First-principles data

Calculations on Ge on Si's site next to O on C's site in 4H-SiC (P63mc) (4H polytype, charge +1, spin 1/2, on the hexagonal site of C and the quasi-cubic site of Si, about Cs symmetry, nucleus: C with 3 Si at 1.87 to 1.88 Å and 1 Ge at 1.93 Å, 1.93 Å from the atom with the most spin, mean of 2 alike) with DD-PBE0 on HSE06 geometries yield a ¹³C Fermi contact term a of 6.30 MHz, an axial component b of the carbon-13 hyperfine tensor (A∥ = a + 2b) of 3.80 MHz and a Voronoi atomic spin population ρ of 0.040 electrons.
Calculations on the (S_C–C_i) defect complex in diamond (C) (charge +1, spin 1/2, about C1 symmetry, nucleus: C with 4 C at 1.51 to 1.56 Å, 2.26 Å from the atom with the most spin) with PBEsol on HSE06 geometries yield a ¹³C Fermi contact term a of 35.9 MHz, an axial component b of the carbon-13 hyperfine tensor (A∥ = a + 2b) of 3.51 MHz and a Voronoi atomic spin population ρ of 0.032 electrons.